DFT results

Crystal  Space group  Method  Result
C16H14N4  P-1  r2SCAN+rVV10 shifted to the HSE06 gap  long-wavelength limit of the optical refractive index n∞ 1.89; high-frequency dielectric constant ε∞ 3.57; n at 589 nm 1.98; Δn (long-wavelength limit) 0.476; 589 nm birefringence 0.584; Abbe value 11
Sn2Pd2Mg  Pmmn  r2SCAN meta-GGA  Re(ε) at 633 nm -8.6; imaginary part of the relative permittivity at 633 nm 18
C28H28CoN2O6  P-1  r2SCAN+rVV10  CBM effective mass 5.00 mₑ
Rb4GeWSe6  P1  r2SCAN+rVV10  average volume of rubidium atoms by Bader partitioning 29.5 Å³; average volume of germanium atoms by Bader partitioning 19.1 Å³; average volume of tungsten atoms by Bader partitioning 19.2 Å³; average volume of selenium atoms by Bader partitioning 41.7 Å³
Sn2In3PdCa3  P-62m  r2SCAN meta-GGA  ε″ (interband, 3 eV) 12; ε″ (interband, 5 eV) 5.5
Al2GaMgSr  Imm2  r2SCAN meta-GGA  ε″ (interband, 3 eV) 21; ε″ (interband, 5 eV) 4.2
VMn2Si  Fm-3m  r2SCAN meta-GGA  R at λ = 450 nm 64 %; R at λ = 550 nm 58 %; R at λ = 633 nm 58 %; R at λ = 650 nm 58 %
Au4Cu3Mn2  C2/m  r2SCAN meta-GGA  d ln μ/d ln V of the magnetic moment μ 0.28; bulk modulus B 140 GPa